Computed values

[r²SCAN] Mg4IrPd2 intermetallic in #166, 193Ir nuclear gamma resonance (NGR) spectrum: Ir isomer shift δ (vs. Ir metal) = -0.09 mm/s
[r2SCAN+rVV10] La8CoIr3 intermetallic in #166, 193Ir nuclear gamma resonance (NGR) spectrum: Ir isomer shift δ (vs. Ir metal) = 3.53 mm/s
[r²SCAN] La2Ir2AsPO2 in #99, 193Ir nuclear gamma resonance (NGR) spectrum: Ir isomer shift δ (vs. Ir metal) = -0.67 mm/s
[r²SCAN] Ta2IrGa3 intermetallic in #194, 193Ir nuclear gamma resonance (NGR) spectrum: Ir isomer shift δ (vs. Ir metal) = -0.09 mm/s